Computed values

| Formula | System | Functional | Remark | Result |
|---|---|---|---|---|
| cyclo-CCCH₂CH₂CCH(O)CH₂CH₂ adsorbed on Ir(100) | - | rev-vdW-DF2 | this method missed its lab check | formation energy referenced to gas-phase H₂O, CH₄ and H₂ 6.08 eV |
| O interstitial in amorphous In-Ga-O (In:Ga = 3:1) | site hosting a peroxo group at defect charge 0, one O neighboring Ga at 2.07 Å and In at 2.25 and 2.61 Å, its partner In at 2.05 and 2.19 Å, Fermi level at the bottom of the conduction band, with respect to 1/2 O₂ | HSE06 | a learned potential made the glass; not checked against measurements, and a related check on crystals missed; one site in one model; includes a lasting rearrangement of the glass | energy required to form the defect in charge state -2 -0.11 eV |
| TiBr adsorbed on the TiSi₂ (131) facet terminated by silicon and titanium (C54 structure, a axis shortest, c axis longest) | - | RPBE//rev-vdW-DF2 | the same calculation in rev-vdW-DF2 missed its lab check | formation energy referenced to solid Ti and gas-phase HBr and H₂ -2.08 eV |
| Zr(MeCp)(CH3) adsorbed on Al-terminated D023-ZrAl3(110) | - | optB88-vdW//rev-vdW-DF2 | the same calculation in rev-vdW-DF2 missed its lab check | formation energy referenced to solid Zr and gas-phase CH₄ and H₂ 4.20 eV |
| an As vacancy near the interface of Al2O3 on In-terminated InAs(001) | 2.0 Å into the InAs from interface 1, the upper cation-terminated (001) face of InAs against Al2O3, at a site bonded to 4 In, Fermi level at the VBM of InAs, against grey As | HISS | one site in one model; includes a wider rearrangement of the stack; not converged with the cell's size; not checked against measurements | formation energy of the -3 charge state 7.01 eV |
| interstitial C near the interface of SiO2 on the polar faces of 4H-SiC (model 3) | 0.6 Å into the amorphous SiO2 from interface 2, the C face, (000-1), of 4H-SiC against SiO2, bonded to 1 C + 1 O at charge +2, bonded to 1 C + 1 H + 2 Si at charge -2, Fermi level at the VBM of 4H-SiC, against graphite | HISS | one site in one model; includes a wider rearrangement of the stack; the defect moves or rebonds away from this site; not converged with the cell's size; not checked against measurements | formation energy of the +1 charge state 1.80 eV |
| CH₂CH₂OH adsorbed on a (0001) ruthenium surface already carrying 2.5 acetylacetonate groups per square nanometer | 1.59 nm² cell, acac: acetylacetonate | RPBE//rev-vdW-DF2 | the same calculation in rev-vdW-DF2 missed its lab check on clean surfaces | formation energy referenced to gas-phase CH₄, H₂O and H₂ 2.79 eV |
| V_O near the orthorhombic Hf₀.₅Zr₀.₅O₂(100)/amorphous Al₂O₃ interface | 5.8 Å into the orthorhombic Hf0.5Zr0.5O2 from interface 2, at a site bonded to 2 Hf + 1 Zr, Fermi level at the VBM of orthorhombic Hf0.5Zr0.5O2, against O2 molecules | HISS | one site in one model; not checked against measurements | formation energy of the +2 charge state -2.20 eV; formation energy of the +1 charge state 2.13 eV; formation energy of the 0 charge state 6.91 eV |
| surface-bound NH₂ on aluminum-terminated Ni₂Al₃(101̄1) | - | rev-vdW-DF2 | this method missed its lab check | formation energy w.r.t. NH₃(g) + H₂(g) -1.64 eV |
| interstitial H at the interface between SiO₂ and Si₀.₇₅Ge₀.₂₅(110) strained to the Si lattice | 1.3 Å into the amorphous SiO2 from interface 1, bonded to 1 O at charge +1, bonded to 1 Si at charge -1, Fermi level at the VBM of Si0.75Ge0.25, against H2 molecules | HISS | one site in one model; not checked against measurements | formation energy of the +1 charge state 0.49 eV |
| N vacancy near the interface of Si₃N₄ on the polar faces of GaN | 3.7 Å deep in a-Si₃N₄ on N-face GaN (0001̄), interface 2, 3 Si neighbours, Fermi level at the GaN valence-band maximum, chemical potential from the N₂ molecule | HSE06 | one site in one model; includes a wider rearrangement of the stack; not converged with the cell's size; not checked against measurements | formation energy of the +3 charge state -1.99 eV; formation energy of the +2 charge state -0.90 eV; formation energy of the -1 charge state 3.22 eV |
| OOH adsorbed on N(CH₃)₂-precovered Mo(110) with 4.5 N(CH₃)₂ per nm² | surface cell area 1.12 nm² | optB88-vdW//rev-vdW-DF2 | the same calculation in rev-vdW-DF2 missed its lab check on clean surfaces | formation energy w.r.t. H₂O(g) + H₂(g) 3.43 eV |